When a shorted capacitor of wurtzite Al0.67Sc0.33N (0001) between Mo(110) electrodes (8 cation planes thick, ordered alloy with zigzag chains of the rarer cation, bcc Mo strained to fit the film, abrupt single-domain model, with Hf in place of all the outermost cations at its top interface, polarized toward the top interface) is calculated with PBEsol with a finer k-mesh on r2SCAN+rVV10 geometries (remark: the same calculation in HSE06 missed its lab check), the Schottky barrier for electrons Φ_Bn (P away from the contact) is 0.66 eV, the n-type Schottky barrier with polarisation pointing towards the interface is 0.76 eV, the Φ_p (P pointing away from the interface) is 2.08 eV and the hole barrier height for polarization directed toward the interface is 1.98 eV.

We ran rev-vdW-DF2//r2SCAN+rVV10 on the reaction N(g) → N(surface) on reconstructed C54 TiSi2(001) slab with 5.1 N per nm² adsorbed (cell area 1.57 nm²) (remark: not checked against measurements; a rebuilt layer, which a real surface needn't reach) and found that its coverage-averaged reaction energy, 0 → this coverage is -6.70 eV.

When the gas-phase dissociative ionization e⁻ + S(OtBu)2 → S(OtBu) + OtBu⁺ (rearranged) + 2 e⁻ is calculated with PBE0-D3(BJ)//ωB97X-D3(BJ) (remark: not checked against measurements), the thermochemical onset at 0 K is 8.54 eV.

We ran rev-vdW-DF2//r2SCAN+rVV10 on the reaction Zn* + F* + CH4(g) → Zn(CH3)* + HF(g) at a top Zn atom (originally bonded to 5 F) on ZnF2(101) (1.32 nm² cell) (remark: not checked against measurements) and found that its reaction energy of the ligand's uptake is 1.80 eV.

We ran r2SCAN on HSE06 geometries on the Mg(Hf)–F(O) pair in hafnium(IV) oxide in No. 29 (charge 0, spin 1/2, on the O site with 3 Hf at a mean 2.10 Å, about C1 symmetry, nucleus: O with 3 Hf at 2.05 to 2.14 Å, 2.76 Å from the atom with the most spin) (remark: this charge is never the stable one; the electron may be partly the host's own) and found that its ¹⁷O quadrupolar coupling constant C_Q is 2.19 MHz and its spin density integrated over the atom's Voronoi cell is 0.025 electrons.

We ran dielectric-dependent r2SCAN hybrid on r2SCAN geometries on interstitial F at the perfect 60° dislocation in elemental silicon in No. 227 (Burgers vector 1/2⟨110⟩, line along ⟨110⟩, glide plane (111), core structure: glide set, with a 5/7 ring and its core atoms paired along the line, one defect per 15.4 Å of line) (remark: the same calculation in r2SCAN missed its lab check) and found that its dislocation binding energy of the defect with charge +1, positive if attractive is 1.17 eV.

We ran HISS on an As dangling bond backed by one each of As, Ga and In, with a SH group added, near the interface of Al2O3 on As-terminated In0.5Ga0.5As(001) (within In0.5Ga0.5As at 1.3 Å from interface 2, formed by Al2O3 and the lower In0.5Ga0.5As(001) surface terminated by arsenic) (remark: one site in one model; a metastable level in HSE06; a lower structure may be missing; the passivant also bonds to other atoms; the passivant doesn't stay bonded at the defect; the defect moves or rebonds away from this site; a nearby site is lower; a lower state of another sort isn't counted; its depth differs with its charge; the same calculation in HSE06 missed its lab check) and found that its (0/-1) charge transition level above the VBM of In0.5Ga0.5As is 0.76 eV.

When Au₁/h-BN monolayer (single adatom) is calculated with transition-state theory on PBEsol (remark: the same calculation in r2SCAN+rVV10 missed its lab check on barriers; the prefactor is assumed, and may be tenfold off; only a scale, as the barrier is under 3 kT), the jump rate per path along the easiest diffusion direction at 25 °C is 7.6e+11 s⁻¹, the jump rate per path along the easiest diffusion direction at 100 °C is 1.5e+12 s⁻¹, the jump rate per path along the easiest diffusion direction at 250 °C is 3.3e+12 s⁻¹ and the jump rate per path along the easiest diffusion direction at 400 °C is 5.5e+12 s⁻¹.

When the vapor-phase ligand metathesis of Rh(C2H5)2Cl with Zn(C2H5)2 giving Rh(C2H5)3 and Zn(C2H5)Cl is calculated with transition-state theory with Eckart tunneling on PW6B95-D3(BJ)//ωB97X-D3(BJ) (remark: not checked against measurements; overstated, as the saddle lies below the reactants), the log₁₀[k_∞(100 °C)/(cm³ molec⁻¹ s⁻¹)] is -9.7, the log₁₀[k_∞(200 °C)/(cm³ molec⁻¹ s⁻¹)] is -10.6, the log₁₀[k_∞(300 °C)/(cm³ molec⁻¹ s⁻¹)] is -11.6 and the log₁₀[k_∞(400 °C)/(cm³ molec⁻¹ s⁻¹)] is -12.4.

We ran rev-vdW-DF2 on the band of the antisymmetric C-H stretch of CH3 bonded to N (the higher in wavenumber of 2 such; 5 modes per cell) at the reacting site after the step Mg-O-H* + Hf(NMe2)4 → Mg-O-Hf(NMe2)3* + HNMe2 (earlier: MgCp2 binds at O-H and loses Cp as CpH, then H2O replaces the grafted group's Cp with OH, releasing CpH) on alpha-cristobalite SiO2 (101) surface carrying 4.9 × 10¹⁴ single silanols/cm² (simulation cell of 1.6 nm²) (remark: such values missed their lab check in r2SCAN+rVV10; the product may have lower forms) and found that its intensity-weighted harmonic frequency ΣI_iω_i/ΣI_i is 2983 1/cm.

When a Si dangling bond (backed by three O) with added OH (charge 0; 2.6 Å into the amorphous SiO2 from the interface; nearest its centre are O at 0.5 Å, H at 1.0 Å and Si at 1.3 Å) in a stack of SiO2/Si(001) is calculated with PBEsol on HSE06 geometries (remark: atoms' shifts narrowly missed their lab check; one small model of the interface), the defect-induced Si 2p core-level binding-energy shift without final-state effects, for an individual atom 1.3 Å from the defect centre is 0.41 eV, the defect-induced O 1s core-level binding-energy shift without final-state effects, for an individual atom 2.2 Å from the defect centre is 0.12 eV, the change in O 1s binding energy on introducing the defect (initial-state model, single atom, lower in value of 2 kinds of site 2.4 Å from the defect centre) is -0.04 eV, the initial-state O 1s BE shift due to the defect for the atom with the higher of 2 distinct values 2.4 Å from its center is 0.04 eV, the defect-induced O 1s core-level binding-energy shift without final-state effects, for an individual atom 3.1 Å from the defect centre is 0.21 eV and the defect-induced O 1s core-level binding-energy shift without final-state effects, for an individual atom 3.2 Å from the defect centre is 0.09 eV.

We ran PBEsol on randomly placed F atoms on Ir sites in Ir in Fm-3m (5.8 per 100 lattice sites) (remark: many defects may have changed form on relaxing) and found that its density is 21.6 g/cm3 and its volumetric strain with respect to the ideal crystal with an equal number of sites (error bar of at least 0.5 percentage points) is -0.5 %.

When a Ga atom (bonded to 4 O; 3.48 Å from the defect) at interstitial H (charge -1; as H on metal; nearest metals Ga at 1.6 Å, In at 2.1 Å, Zn at 2.9 Å, Zn at 3.4 Å and Zn at 3.4 Å) in a-In–Ga–Zn–O with cation ratio In:Ga:Zn = 1:2:1 is calculated with LAK on r2SCAN geometries (remark: such values missed their lab check; a learned potential made the glass; usually not the lowest form at this charge; includes a lasting rearrangement of the glass; the sign means little, as η is near 1), the ⁷¹Ga QCC (C_Q) is 18.0 MHz.

We ran DD-RSH-CAM on a substitutional vanadium impurity at the zinc site in MgZn3Se4 in No. 215 (chemically ordered alloy) (remark: less sure for a partly filled d or f shell; this method missed its lab check) and found that its trap level E_t − E_v (+/0) is 1.51 eV and its donor ionization energy (+/0) is 1.86 eV.

We ran HSE06 on the Be(i)–B(Ga) pair in wurtzite gallium mononitride (charge +1, spin 1/2, about Cs symmetry, nucleus: Ga with 4 N at 1.91 to 2.11 Å and 1 Be at 2.54 Å, 3.45 Å from the atom with the most spin, mean of 2 alike) (remark: this charge is never the stable one) and found that its ⁶⁹Ga nuclear quadrupole coupling eQV_zz/h is 40.8 MHz, its asymmetry parameter η is 0.26, its spin density integrated over the atom's Voronoi cell is 0.006 electrons, its PAW-sphere s spin population of the atom is 0.001 electrons, its p-orbital spin population in the atom's PAW sphere is 0.001 electrons and its d contribution to the site's PAW-sphere spin magnetisation is 0.002 electrons.

When an ordered monolayer of the amine C10H6F17N (R-NH2 → RNH2*, R = 1H,1H,2H,2H-perfluorodecyl) on clean Ta-terminated θ-TaN(0001) is calculated with BEEF-vdW on rev-vdW-DF2 geometries (remark: this kind of calculation missed its lab check), the grafting density σ with minimum energy per molecule (σ = 2.69, 3.36 or 3.84) is 3.36 molecules/nm².